Simulation summary

decomposition of surface-bound BH2 to surface-bound BH and hydrogen adatom on Mo(110)
functional: harmonic transition-state theory on optB88-vdW//rev-vdW-DF2
remark: the same calculation in rev-vdW-DF2 missed its lab check on barriers
log10(k1/s⁻¹), forward step, T = 200 °C: 9.2
log10(k1/s⁻¹), forward step, T = 300 °C: 9.9
log10(k1/s⁻¹), forward step, T = 400 °C: 10.4
log10 of the reverse rate constant in s⁻¹ at 300 °C, per site at unit coverages: 10.6